{"compound": "alpha-quartz O2Si", "space_group": "No. 154", "system": "C atom occupying an O lattice site neighboring a Sn atom occupying a Si lattice site (C_O–Sn_Si), charge +1, spin 1/2, about C1 symmetry, nucleus: O with 1 C at 1.42 Å, 1 Si at 1.70 Å and 1 Sn at 2.30 Å, part of the defect, 1.42 Å from the atom with the most spin", "method": "hybrid DFT (HSE06)", "remark": "this charge is never the stable one", "isotropic ¹⁷O hyperfine constant A_iso [MHz]": -1.07, "anisotropic ¹⁷O hyperfine coupling constant b (A∥ = a + 2b) [MHz]": -9.63, "oxygen-17 quadrupole coupling constant (QCC) [MHz]": -8.72, "quadrupolar asymmetry parameter ηQ": 0.62, "net spin within the atom's Voronoi cell [electrons]": 0.056, "p-orbital spin population in the atom's PAW sphere [electrons]": 0.029}
{"compound": "m-HfO2", "system": "Si atom occupying a Hf lattice site neighboring the O vacancy (Si_Hf–V_O), charge -1, spin 1/2, on the O site with 3 Hf at a mean 2.08 Å, about C1 symmetry, nucleus: O with 1 Si at 1.74 Å and 2 Hf at 2.09 to 2.13 Å, 1.74 Å from the atom with the most spin", "method": "r2SCAN on HSE06 geometries", "remark": "in a test radical the isotropic part was over 25% off the all-electron value", "isotropic ¹⁷O hyperfine constant A_iso [MHz]": -11.8, "anisotropic ¹⁷O hyperfine coupling constant b (A∥ = a + 2b) [MHz]": -2.52}